1. nickel zinc germanide Ni9Zn2Ge (P4/mmm): r²SCAN V/N 11.0 Å³/atom
2. MoPd2Au intermetallic (R-3m): r²SCAN ρλ product along the least favorable axis 13.2 ×10⁻¹⁶ Ω m²
3. barium lead phosphide BaPb2P2 (R-3m): r2SCAN+rVV10 average electron effective mass 0.18 m_e
4. ZrCoAl5 (P4/mmm): r²SCAN σ_abs/V for a small spherical nanoparticle in water at λ = 400–700 nm 12 μm²/μm³, σ_abs/V for a small spherical nanoparticle in water at λ = 700–1350 nm 6.3 μm²/μm³
5. Ag4(SO4)Te (P2_13): r²SCAN B/G ratio 2.74, longitudinal sound velocity vL 3.16 km/s, S-wave velocity VS 1.57 km/s, mean sound velocity vm 1.76 km/s, Debye temperature 205 K, κL,min 0.54 W/(m K)
6. lithium copper indium telluride LiCuIn2Te4 (I-4): r2SCAN+rVV10 calculated smallest direct gap 1.05 eV, calculated band gap with SOC 0.85 eV
7. yttrium gallium silicide Y3GaSi (Cmmm): r²SCAN density of electronic states at εF 0.38 per eV per atom
8. Ruddlesden–Popper Cs3Cd2Cl7: r2SCAN+rVV10 electron effective mass mn* (density of states) 0.54 m_e, effective DOS Nc (T = 300 K) 1e+19 per cm³, energy separation to the next conduction band 1.13 eV, hole effective mass mh* 1.9 m_e, hole DOS mass mdh 7.4 m_e, NV (300 K) 5e+20 per cm³
9. Nb6FeRu intermetallic (I4/mmm): r²SCAN plasma energy ħω_p 4.70 eV, root mean square (RMS) electron velocity on the Fermi surface 4.79 ×10⁵ m/s, λ × ρ0 12.0 ×10⁻¹⁶ Ω m², lowest free-carrier plasma energy 3.85 eV, largest principal plasma frequency 5.08 eV, ρλ along the most favorable axis 10.5 ×10⁻¹⁶ Ω m²
10. Ba4P2S (Fd-3m): r2SCAN+rVV10 modulus of rigidity 5.3 GPa, Young's modulus 14.9 GPa, Poisson's coefficient ν 0.42, crystallographic density Dx 3.65 g/cc, hydrostatic bulk modulus 30.3 GPa, universal elastic anisotropy (AU) 3.9
11. Y2Ga2Al (C2/m): r²SCAN average Bader volume of Y 17.7 Å3, average Bader volume of Ga 28.6 Å3, average Bader volume of Al 16.1 Å3
12. SrIr2SiAs (I4mm): r²SCAN occupation n_5d per Ir atom 8.1, centre of gravity of the occupied Ir 5d states with respect to the Fermi energy -3.75 eV, occupation n_3p per Si atom 2.9, centre of gravity of the occupied Si 3p states with respect to the Fermi energy -4.61 eV, occupation n_4s per As atom 1.7, centre of gravity of the occupied As 4s states with respect to the Fermi energy -12.48 eV
13. sodium bismuth scandium telluride Na3BiSc2Te6 (C2/m): r2SCAN+rVV10 V/N 29.8 Å³/atom
14. BaZnAsH (P3m1): HSE06 calculated smallest direct gap 2.04 eV, calculated band gap with SOC 1.77 eV
15. C4H12Cl4Se2Te (P2_1/c): r2SCAN+rVV10 bulk modulus 12 GPa
16. rubidium nickel hydride Rb3NiH5 (P4/mbm): HSE06 calculated smallest direct gap 3.74 eV, calculated band gap with SOC 3.66 eV